1. second transition state in the aqueous cleavage of the Ge-Ge bond of GeH(OH)2-GeH3 (a cluster model of germanium) by water, 3 further explicit waters, in pure water, direct path with no adduct; at this point: 2 H transfers: B3LYP-D4/C-PCM distance between the central Ge and the leaving Ge 4.162 Å, magnitude of the imaginary wavenumber 1323 cm-1
2. third transition state in the aqueous cleavage of the Ge-Ge bond of Ge(GeH3)(OH)2-GeH3 (a cluster model of germanium) by F⁻ with NH4⁺, 3 further explicit waters, etchant at 1 mol/L, its parts already together, associative path; at this point: H transfer: B3LYP-D4/C-PCM distance between the central Ge and the leaving Ge 4.076 Å, magnitude of the imaginary wavenumber 1428 cm-1
3. second intermediate in the aqueous cleavage of the Ge-Ge bond of GeH2(GeH3)-GeH3 (a cluster model of germanium) by F⁻ with NH4⁺, 3 further explicit waters, etchant at 1 mol/L, its parts already together, direct path with no adduct; at this point: with the bond broken and a new group on the center: B3LYP-D4/C-PCM distance between the central Ge and the leaving Ge 5.724 Å
4. intermediate in the aqueous cleavage of the Ge-Ge bond of GeH2(GeH3)-GeH3 (a cluster model of germanium) by F⁻, 3 further explicit waters, etchant at 1 mol/L, direct path with no adduct; at this point: with the bond broken and a new group on the center: B3LYP-D4/C-PCM distance between the central Ge and the leaving Ge 3.653 Å, new Ge–F bond length 1.881 Å, ∠(new ligand–central atom–leaving group) 165 °
5. the second transition state in the aqueous cleavage of the Ge-Ge bond of Ge(SiH3)2(OH)-GeH3 (a cluster model of SiGe) by HF2⁻, 3 further explicit waters, etchant at 1 mol/L, direct path with no adduct; at this point: Ge-F forms and 2 H transfers: B3LYP-D4/C-PCM distance between the central Ge and the leaving Ge 5.457 Å, magnitude of the imaginary wavenumber 624 cm-1, length of the forming Ge–F bond 2.388 Å, angle between the forming bond and the leaving-group bond 83 °
6. second transition state in the aqueous cleavage of the Ge-Ge bond of GeH(GeH3)F-GeH3 (a cluster model of germanium) by HF, 3 further explicit waters, etchant at 1 mol/L, associative path; at this point: Ge-Ge breaks: B3LYP-D4/C-PCM distance between the central Ge and the leaving Ge 3.348 Å, magnitude of the imaginary wavenumber 31 cm-1
7. second intermediate in the aqueous cleavage of the Ge-Ge bond of Ge(GeH3)(OH)2-GeH3 (a cluster model of germanium) by HF, 3 further explicit waters, etchant at 1 mol/L, associative path; at this point: with the bond broken and a new group on the center: B3LYP-D4/C-PCM distance between the central Ge and the leaving Ge 4.198 Å, new Ge–F bond length 1.795 Å, ∠(new ligand–central atom–leaving group) 107 °
8. first transition state in the aqueous cleavage of the Ge-Ge bond of Ge(GeH3)(OH)2-GeH3 (a cluster model of germanium) by water, 3 further explicit waters, in pure water, associative path; at this point: Ge-O forms and H transfer: B3LYP-D4/C-PCM distance between the central Ge and the leaving Ge 2.441 Å, magnitude of the imaginary wavenumber 494 cm-1, length of the forming Ge–O bond 1.947 Å, angle between the forming bond and the leaving-group bond 108 °
9. the first intermediate in the aqueous cleavage of the Ge-Ge bond of Ge(OH)3-GeH3 (a cluster model of germanium) by HF, 3 further explicit waters, etchant at 1 mol/L, associative path; at this point: adduct: B3LYP-D4/C-PCM distance between the central Ge and the leaving Ge 2.437 Å, new Ge–F bond length 1.964 Å, ∠(new ligand–central atom–leaving group) 89 °
10. transition state in the aqueous cleavage of the Ge-Ge bond of GeH2(GeH3)-GeH3 (a cluster model of germanium) by HF, 3 further explicit waters, etchant at 1 mol/L, direct path with no adduct; at this point: Ge-F forms, Ge-Ge breaks and 4 H transfers: B3LYP-D4/C-PCM distance between the central Ge and the leaving Ge 3.391 Å, magnitude of the imaginary wavenumber 612 cm-1, length of the forming Ge–F bond 1.862 Å, angle between the forming bond and the leaving-group bond 174 °